Crystal & Symmetry & System & Functional & Remark & Result \\
\hline
Ni3PdPt4 & I4/mmm & (110) biaxial strain, ε = +1% & r2SCAN & doubtful & energy relative to the unstrained cell 3.391 meV/atom; mean in-plane stress, positive in tension 3.869 GPa \\
Mo2W2S7Te & P3m1 & +1.6% uniaxial strain along [11-20], other dimensions held & rev-vdW-DF2 & - & energy relative to the unstrained cell 3.073 meV/atom; uniaxial stress, positive in tension 3.278 GPa \\
GeO2 (germanium oxide) & C2/m & +0.5% axial strain in the [001] direction & rigid-ion Morse (force field) & - & energy relative to the unstrained cell 0.052 meV/atom; uniaxial stress, positive in tension 0.127 GPa \\
Ba2GaMg4Sn3 & P-4m2 & +0.5% axial strain in the [001] direction & PET-OMat-S (machine-learned potential) & - & energy relative to the unstrained cell 0.097 meV/atom; uniaxial stress, positive in tension 0.224 GPa \\
AuCa2ClO2 & R-3m & (0001) plane strained biaxially by +2%, remaining dimensions unchanged & rSCAN & - & energy relative to the unstrained cell 6.768 meV/atom; mean in-plane stress, positive in tension 2.907 GPa \\
Cs2InSb & P21/m & -0.5% uniaxial strain along [010] & PBEsol & - & energy relative to the unstrained cell 0.097 meV/atom; uniaxial stress, positive in tension -0.132 GPa \\
ordered SnSe0.75Te0.25 & Cmmm & (010) biaxial strain, ε = -1.2% & r2SCAN & - & energy relative to the unstrained cell 3.745 meV/atom; mean in-plane stress, positive in tension -1.786 GPa \\
rutile molybdenum dioxide & - & (110) biaxial strain, ε = -1.5% & PBEsol & doubtful & energy relative to the unstrained cell 6.851 meV/atom; mean in-plane stress, positive in tension 0.294 GPa \\
Co3N (tricobalt nitride) & P6322 & (10-10) biaxial strain, ε = -1.6% & r2SCAN & doubtful & energy relative to the unstrained cell 5.704 meV/atom; mean in-plane stress, positive in tension -6.017 GPa \\
BiNiRhSbSr & P4/nmm & [100]–[001] shear strain: +4.5% & r2SCAN & doubtful & energy relative to the unstrained cell 4.356 meV/atom \\
ordered Sr0.5Ca0.5F2 & P4/mmm & (001) biaxial strain, ε = -1% & PET-OMAD-S (machine-learned potential) & - & energy relative to the unstrained cell 1.416 meV/atom; mean in-plane stress, positive in tension -1.581 GPa \\
α-B2O3 & P3121 & +1.5% uniaxial strain along [0001] & PBEsol & - & energy relative to the unstrained cell 0.056 meV/atom; uniaxial stress, positive in tension 0.706 GPa \\
CsIO3 (cesium iodate) & R3m & (0001) biaxial strain, ε = -2.4% & PET-OMat-S (machine-learned potential) & - & energy relative to the unstrained cell 3.852 meV/atom; mean in-plane stress, positive in tension -1.216 GPa \\
Bi2WO6 (BWO) & Aea2 & (100) plane strained biaxially by +2%, remaining dimensions unchanged & MACE-MPA-0 (machine-learned potential) & - & energy relative to the unstrained cell 4.659 meV/atom; mean in-plane stress, positive in tension 2.378 GPa \\
TaMoRuCo4Rh & Amm2 & +3% uniaxial strain along [100], other dimensions held & MACE-MPA-0 (machine-learned potential) & - & energy relative to the unstrained cell 14.11 meV/atom; uniaxial stress, positive in tension 11.15 GPa \\
Al2AsGaInSb3 & Pm & (001) biaxial strain, ε = +2% & SG4 & - & energy relative to the unstrained cell 6.909 meV/atom; mean in-plane stress, positive in tension 1.902 GPa \\
Heusler Co2GeMn & - & (111) biaxial strain, ε = -1% & HISS & doubtful & energy relative to the unstrained cell 1.708 meV/atom; mean in-plane stress, positive in tension -1.918 GPa \\
Al4LaOs & Pmma & (010) biaxial strain, ε = -1.2% & r2SCAN & doubtful & energy relative to the unstrained cell 2.843 meV/atom \\
As2CV2 & R-3m & (0001) plane strained biaxially by +1.5%, remaining dimensions unchanged & rev-vdW-DF2 & - & energy relative to the unstrained cell 5.915 meV/atom; mean in-plane stress, positive in tension 4.261 GPa \\
Bi2Sb4SeTe8 & Cm & +3.6% biaxial strain in the (001) plane & r2SCAN+D3(BJ) & - & energy relative to the unstrained cell 17.80 meV/atom; mean in-plane stress, positive in tension 2.304 GPa \\
N4UW & P4/mmm & (001) biaxial strain, ε = +1.5% & SevenNet-l3i5 (machine-learned potential) & - & energy relative to the unstrained cell 8.118 meV/atom; mean in-plane stress, positive in tension 7.987 GPa \\
Ca8Co & Fm-3m & +1.5% [110] uniaxial strain, lateral dimensions fixed & GAM & - & energy relative to the unstrained cell 0.702 meV/atom; uniaxial stress, positive in tension 0.538 GPa \\
AlGa2In5N8 & P3m1 & [1-100]–[11-20] shear strain: +3.38% & GFN1-xTB (tight binding) & - & energy relative to the unstrained cell 2.015 meV/atom; shear stress 1.173 GPa \\
L12 Pd3Sn & Pm-3m & (111) plane strained biaxially by +3%, remaining dimensions unchanged & r2SCAN & - & energy relative to the unstrained cell 30.85 meV/atom; mean in-plane stress, positive in tension 9.380 GPa \\
Ag12BiIn3 & Im-3m & -1.2% axial strain in the [001] direction & r2SCAN & - & energy relative to the unstrained cell 0.204 meV/atom; uniaxial stress, positive in tension -0.177 GPa \\
K2S7SeSn4 & P1 & (010) biaxial strain, ε = +1% & PET-OMAD-S (machine-learned potential) & - & energy relative to the unstrained cell 0.775 meV/atom; mean in-plane stress, positive in tension 0.414 GPa \\
Sb4Te3 & R-3m & +1.2% uniaxial strain along [0001] & SCAN+rVV10 & - & energy relative to the unstrained cell 0.443 meV/atom; uniaxial stress, positive in tension 0.367 GPa \\
NiRu5W2 & Amm2 & (001) plane strained biaxially by +2%, remaining dimensions unchanged & PET-MAD-S 1.6 (machine-learned potential) & - & energy relative to the unstrained cell 20.47 meV/atom; mean in-plane stress, positive in tension 11.55 GPa \\
BaGa6Pd & P4/mmm & (001) plane strained biaxially by +2%, remaining dimensions unchanged & r2SCAN & - & energy relative to the unstrained cell 7.383 meV/atom; mean in-plane stress, positive in tension 2.772 GPa \\
D019 trititanium aluminide & - & [1-100]–[0001] shear strain: +5.4% & HSE06 & doubtful: the cells may be in different spin or electronic states, so their differences needn't come from the stated change & energy relative to the unstrained cell 9.985 meV/atom \\
CoIr7Ru4 & C2 & -2.4% axial strain in the [010] direction & CHGNet 0.3.0 (machine-learned potential) & - & energy relative to the unstrained cell 6.565 meV/atom; uniaxial stress, positive in tension -6.400 GPa \\
As3InTi4 & P63/mmc & (11-20) plane strained biaxially by +3%, remaining dimensions unchanged & PET-OMat-S (machine-learned potential) & - & energy relative to the unstrained cell 21.39 meV/atom; mean in-plane stress, positive in tension 5.770 GPa \\